Calculated properties

formula	space group	system	method	result
B10Ta4Ti	P6/mmm	spin-orbit: if heavy	Eliashberg theory (on r²SCAN's linear response, with PBEsol's spin-orbit correction)	intrinsic coherence length ξ0 (r²SCAN, SOC-corrected where applicable) 114 nm; superconducting gap variation across the Fermi surface (r2SCAN, SOC-corrected where applicable) 53 %; λ × mean-squared phonon energy from r2SCAN (SOC correction included, if any) 1387 meV²
VF2	Pbca	temperature: 300	Boltzmann equation in r²SCAN	mean relative phonon linewidth at 300 K (r2SCAN) 1.2 %; off-diagonal fraction κOD/κL at 300 K (BTE, r2SCAN) 5.96 %
Au2CdSiTe4	I-42m	-	HSE06+D3	cell volume per atom 29 Å³/atom
InO	Pnnm	-	r²SCAN	ρ_calc 6.20 g/cm3; energy above the convex hull of competing phases 133 meV/atom; crystal binding energy relative to isolated atoms 4.03 eV per atom